Within r2SCAN, CuRhNb [No. 107] is found to have a unscreened plasma energy of free electrons of 3.60 eV, a least unscreened plasma energy over polarisations of 3.26 eV, a lowest plasmon of 12.05 eV, a sunlight absorbed by an opaque piece of 46 %, a daylight through a 10 nm film of 15 % and a width of hyperbolic range of 0.00 eV.
Ga2Rh4FeMg [No. 123] was studied in r2SCAN, where its unscreened plasma energy of free electrons equals 4.12 eV, its least unscreened plasma energy over polarisations equals 3.63 eV, its lowest plasmon equals 18.84 eV, its sunlight absorbed by an opaque piece equals 45 %, its daylight through a 10 nm film equals 19 % and its width of hyperbolic range equals 0.00 eV.
Within r2SCAN, AgSrBaGe [No. 216] is found to have a unscreened plasma energy of free electrons of 3.57 eV, a lowest plasmon of 8.93 eV, a sunlight absorbed by an opaque piece of 52 %, a daylight through a 10 nm film of 28 % and a mean interband ε2 from 800 to 2500 nm of 8.4.
Within r2SCAN, AlGa2PdSc4 [No. 166] is found to have a unscreened plasma energy of free electrons of 3.41 eV, a least unscreened plasma energy over polarisations of 3.29 eV, a lowest plasmon of 13.56 eV, a sunlight absorbed by an opaque piece of 47 %, a daylight through a 10 nm film of 27 % and a width of hyperbolic range of 0.00 eV.